{"formula": "Ru2Al3", "sg": "I4/mmm", "case": "Rh on Ru's site", "xc": "r²SCAN", "remark": "not checked against measurements", "solution energy of Rh relative to bulk Rh and bulk Ru [eV]": -0.80}
{"formula": "dimolybdenum carbide", "sg": "#60", "case": "substitutional Sn impurity at the Mo site, rich limits set by the pure elements or spontaneous vacancies, ignoring other compounds", "xc": "PBEsol on r2SCAN geometries", "remark": "not checked against measurements", "heat of solution of bulk tin at the Mo-rich limit [eV]": 3.10, "heat of solution of bulk tin at the C-rich limit [eV]": 2.79}
{"formula": "additional gold atom in the amorphous Ni60Nb40 matrix", "case": "relaxed from the largest voids, mean over sites", "xc": "PBEsol on r2SCAN geometries", "remark": "not checked against measurements; a learned potential made the glass", "E_sol vs. bulk Au [eV]": 0.81, "E_sol(TS) of the lowest-barrier hop, ref. bulk Au [eV]": 1.99}
{"formula": "Ti2AlC", "sg": "#194", "case": "bound F–vacancy pair, with the vacancy on the Al site,, F next to 3 Ti, including the vacancy's formation, F taken from HF with release of H2, removed Al referred to the pure element", "xc": "PBEsol on rescaled r2SCAN geometries", "remark": "not checked against measurements", "energy of solution ΔE_sol (ZPE not included) [eV]": 1.15, "solution energy with zero-point vibrational energy (ZPVE) evaluated at the r2SCAN level [eV]": 1.09}
{"formula": "an extra Y atom in amorphous SiBCN with 8% H", "case": "charge +3, Fermi level at mid-gap, mean over cells' lowest sites", "xc": "PBEsol on r2SCAN geometries", "remark": "not checked against measurements; the glass is a bond-switching model; the guest binds to a flaw of the glass in some cells; the glass settled further in some cells", "E_sol vs. bulk Y [eV]": -1.50, "E_sol (ref. free Y atom) [eV]": -6.11}
{"formula": "titanium monocarbide", "sg": "#225", "case": "bound Cl–vacancy pair, with the vacancy on the Ti site,, Cl next to 5 Ti and 6 C, host C displaced off the lattice sites, including the vacancy's formation, Cl taken from HCl with release of H2, removed Ti referred to the pure element", "xc": "r2SCAN+rVV10 on rescaled r2SCAN geometries", "remark": "not checked against measurements", "energy of solution ΔE_sol (ZPE not included) [eV]": 6.89, "solution energy with zero-point vibrational energy (ZPVE) evaluated at the r2SCAN level [eV]": 6.91}
{"formula": "additional cobalt atom in the amorphous AlN matrix", "case": "charge 0, mean over cells' lowest sites", "xc": "PBEsol on r2SCAN geometries", "remark": "not checked against measurements; a learned potential made the glass", "E_sol vs. bulk Co [eV]": 1.65, "E_sol (ref. free Co atom) [eV]": -4.17}
{"formula": "ScAl", "sg": "Pm-3m", "case": "Be on Sc's site", "xc": "RPBE on r2SCAN geometries", "remark": "not checked against measurements; may not be converged with the cell's size", "solution energy of Be relative to bulk Be and bulk Sc [eV]": 1.52}
{"formula": "Ta4N5", "sg": "#87", "case": "substitutional Ti impurity at the Ta site, rich limits set by the pure elements or spontaneous vacancies, ignoring other compounds", "xc": "RPBE on r2SCAN geometries", "remark": "not checked against measurements", "heat of solution of bulk titanium at the Ta-rich limit [eV]": -1.32, "heat of solution of bulk titanium at the N-rich limit [eV]": -3.09}
{"formula": "amorphous-phase As2Se3", "case": "one NH3 molecule, at one cell's lowest site, centred 2.56 Å from the nearest atom of the undisturbed glass, closest contact N to As 2.50 Å", "xc": "r2SCAN on r2SCAN+rVV10 geometries", "remark": "not checked against measurements; a learned potential made the glass", "dissolution energy (referenced to the free gas, negative if favorable) [eV]": -0.31}
{"formula": "one additional Mo atom in a low-density amorphous SiO2 network", "case": "charge +1, Fermi level at mid-gap, mean over cells' lowest sites", "xc": "PBEsol on r2SCAN geometries", "remark": "not checked against measurements; the glass is a bond-switching model", "E_sol vs. bulk Mo [eV]": 5.60, "E_sol (ref. free Mo atom) [eV]": -1.51}
{"formula": "additional molybdenum atom in the amorphous ZrO2 matrix", "case": "charge +1, Fermi level at mid-gap, mean over cells' lowest sites", "xc": "PBEsol on r2SCAN geometries", "remark": "not checked against measurements; a learned potential made the glass; charge or spin leaves the guest in some cells", "E_sol vs. bulk Mo [eV]": 2.02, "E_sol (ref. free Mo atom) [eV]": -5.09}
{"formula": "RuTi", "sg": "#221", "case": "substitutional Re impurity at the Ti site, rich limits set by the pure elements or spontaneous vacancies, ignoring other compounds", "xc": "RPBE on r2SCAN geometries", "remark": "not checked against measurements; may not be converged with the cell's size", "heat of solution of bulk rhenium at the Ru-rich limit [eV]": 0.86, "heat of solution of bulk rhenium at the Ti-rich limit [eV]": 2.34}
{"formula": "an extra Ni atom in amorphous TiSi2O6", "case": "charge +1, Fermi level at mid-gap, mean over cells' lowest sites", "xc": "PBEsol on r2SCAN geometries", "remark": "not checked against measurements; a learned potential made the glass; the glass settled further in some cells", "E_sol vs. bulk Ni [eV]": 1.24, "E_sol (ref. free Ni atom) [eV]": -4.22}
{"formula": "an extra Y atom in hydrogenated amorphous carbon (a-C:H) with 36% H", "case": "charge +2, Fermi level at mid-gap, mean over cells' lowest sites", "xc": "DD-PBE0 on r2SCAN geometries", "remark": "not checked against measurements; the glass is a bond-switching model; charge or spin leaves the guest in some cells; the glass settled further in some cells", "E_sol (ref. free Y atom) [eV]": -2.01}
{"formula": "titanium silicocarbide", "sg": "#194", "case": "Pd interstitial defect", "xc": "optB86b-vdW on r2SCAN geometries", "remark": "not checked against measurements", "E_sol(Pd) vs. bulk Pd [eV]": 0.62}
{"formula": "additional molybdenum atom in the amorphous MgSiO3 matrix", "case": "charge +2, Fermi level at mid-gap, mean over cells' lowest sites", "xc": "PBEsol on r2SCAN geometries", "remark": "not checked against measurements; a learned potential made the glass; the glass settled further in some cells", "E_sol vs. bulk Mo [eV]": 3.89, "E_sol (ref. free Mo atom) [eV]": -3.23}
{"formula": "extra cobalt atom in compacted amorphous SiO2", "case": "charge +2, Fermi level at mid-gap, mean over cells' lowest sites", "xc": "r²SCAN", "remark": "not checked against measurements; the glass is a bond-switching model", "E_sol vs. bulk Co [eV]": 3.42, "E_sol (ref. free Co atom) [eV]": -1.21}
{"formula": "W", "sg": "Im-3m", "case": "Rh on W's site", "xc": "PBEsol on r2SCAN geometries", "remark": "not checked against measurements", "E_sol(Rh) vs. bulk Rh [eV]": 0.89}
{"formula": "titanium trialuminide", "sg": "#139", "case": "substitutional Sb impurity at the Al site, the lowest of the inequivalent sites, rich limits set by the pure elements or spontaneous vacancies, ignoring other compounds", "xc": "optB86b-vdW on r2SCAN geometries", "remark": "not checked against measurements", "heat of solution of bulk antimony at the Ti-rich limit [eV]": -0.29, "heat of solution of bulk antimony at the Al-rich limit [eV]": 0.25}
{"formula": "molybdenum phosphide", "sg": "#187", "case": "substitutional Cd impurity at the Mo site", "xc": "PBEsol on r2SCAN geometries", "remark": "not checked against measurements", "solution energy of Cd relative to bulk Cd and bulk Mo [eV]": 3.82}
{"formula": "additional lanthanum atom in the amorphous Ru50Ti50 matrix", "case": "relaxed from the largest voids, mean over sites", "xc": "r²SCAN", "remark": "not checked against measurements; a learned potential made the glass", "E_sol vs. bulk La [eV]": 1.61, "E_sol(TS) of the lowest-barrier hop, ref. bulk La [eV]": 2.83}
{"formula": "iridium monosilicide", "sg": "#62", "case": "substitutional Co impurity at the Si site, rich limits set by the pure elements or spontaneous vacancies, ignoring other compounds", "xc": "r²SCAN", "remark": "not checked against measurements", "heat of solution of bulk cobalt at the Ir-rich limit [eV]": 1.31, "heat of solution of bulk cobalt at the Si-rich limit [eV]": 2.77}
{"formula": "TaC", "sg": "Fm-3m", "case": "Na on Ta's site", "xc": "r²SCAN", "remark": "not checked against measurements", "solution energy of Na relative to bulk Na and bulk Ta [eV]": 2.80}
{"formula": "TiAlN2", "sg": "#141", "case": "substitutional Pd impurity at the Ti site, an ordered alloy", "xc": "r²SCAN", "remark": "not checked against measurements", "solution energy of Pd relative to bulk Pd and bulk Ti [eV]": 6.14}
{"formula": "amorphous-phase GeS2", "case": "one HF molecule, at one cell's lowest site, centred 3.19 Å from the nearest atom of the undisturbed glass, closest contact H to S 2.21 Å", "xc": "r2SCAN+rVV10", "remark": "not checked against measurements; a learned potential made the glass", "dissolution energy (referenced to the free gas, negative if favorable) [eV]": -0.48, "zero-point correction to the dissolution energy [eV]": 0.05}
{"formula": "zirconium monocarbide", "sg": "#225", "case": "bound B–vacancy pair, with the vacancy on the C site,, B next to 6 Zr, including the vacancy's formation, B taken from B2H6 with release of H2, removed C referred to the pure element", "xc": "PBEsol on rescaled r2SCAN geometries", "remark": "not checked against measurements", "energy of solution ΔE_sol (ZPE not included) [eV]": 1.11, "solution energy with zero-point vibrational energy (ZPVE) evaluated at the r2SCAN level [eV]": 0.78}
{"formula": "an extra Pt atom in amorphous NbN", "case": "relaxed from the largest voids, mean over sites", "xc": "r²SCAN", "remark": "not checked against measurements; a learned potential made the glass; the glass settled further at some sites", "E_sol vs. bulk Pt [eV]": 0.64}
{"formula": "Ir", "sg": "Fm-3m", "case": "Be on Ir's site", "xc": "RPBE on r2SCAN geometries", "remark": "not checked against measurements", "E_sol(Be) vs. bulk Be [eV]": -0.37}
{"formula": "iridium dioxide", "sg": "#136", "case": "substitutional Rh impurity at the O site", "xc": "RPBE on r2SCAN geometries", "remark": "not checked against measurements", "heat of solution of rhodium (references: bulk Rh, O2) [eV]": 5.65}
{"formula": "additional tin atom in the amorphous Ta39Al14N47 matrix", "case": "relaxed from the largest voids, mean over sites", "xc": "RPBE on r2SCAN geometries", "remark": "not checked against measurements; a learned potential made the glass", "E_sol vs. bulk Sn [eV]": 2.56}
{"formula": "trinickel silicide", "sg": "#221", "case": "bound He–vacancy pair, with the vacancy on the Ni site,, He next to 8 Ni and 4 Si, including the vacancy's formation, He taken from He gas, removed Ni referred to the pure element", "xc": "RPBE on rescaled r2SCAN geometries", "remark": "not checked against measurements", "energy of solution ΔE_sol (ZPE not included) [eV]": 3.59, "solution energy with zero-point vibrational energy (ZPVE) evaluated at the r2SCAN level [eV]": 3.69}